First-principles data

- ZrSi2 (Cmcm), (001) surface, 3.7 Å film: PBEsol (remark: doubtful) mean density of states in a window of roughly ±0.2 eV centred on E_F 0.588 states/eV per atom
- Nb4C2PS(11-20) (P-6m2), 8.3 Å film: r2SCAN mean density of states in a window of roughly ±0.2 eV centred on E_F 0.566 states/eV per atom
- Janus PtSSe (P3m1), sheet, 5 layers: MS2 (remark: doubtful) mean density of states in a window of roughly ±0.2 eV centred on E_F 0.121 states/eV per atom
- delta′-Ti2N(110) (I41/amd), 5.8 Å film: PBE mean density of states in a window of roughly ±0.2 eV centred on E_F 0.959 states/eV per atom
- CoNi (Fd-3m): r2SCAN mean density of states in a window of roughly ±0.2 eV centred on E_F 0.943 states/eV per atom, spin polarisation of the electronic states near the Fermi level -76.60 %, maximum local spin moment 1.873 μB [expt.: CoNi (Fm-3m): ordered moment 1.8 μB (for Co, neutron diffraction)]
- V2CSi(11-20) (R-3m), 4.3 Å film: r2SCAN mean density of states in a window of roughly ±0.2 eV centred on E_F 0.490 states/eV per atom
- hcp Rh (P63/mmc), (0001) surface, 6.5 Å film: WC mean density of states in a window of roughly ±0.2 eV centred on E_F 2.070 states/eV per atom
- TiSi (Cmmm), (100) surface, 10.8 Å film: r²SCAN+rVV10 (remark: doubtful) mean density of states in a window of roughly ±0.2 eV centred on E_F 0.552 states/eV per atom
- Mo(001) (Im-3m), 4.7 Å film: PBE mean density of states in a window of roughly ±0.2 eV centred on E_F 2.184 states/eV per atom
- AlCoMnSi(110) (F-43m), 4.0 Å film: PBEsol (remark: doubtful) mean density of states in a window of roughly ±0.2 eV centred on E_F 1.979 states/eV per atom
- CoFe2O3, (001)-oriented film, about 13 Å thick: PBEsol mean density of states in a window of roughly ±0.2 eV centred on E_F 0.642 states/eV per atom, spin polarisation of the electronic states near the Fermi level -90.82 %, maximum local spin moment 3.637 μB
- VTiGe2Si2(110) (F222), 4.1 Å film: PBEsol mean density of states in a window of roughly ±0.2 eV centred on E_F 0.521 states/eV per atom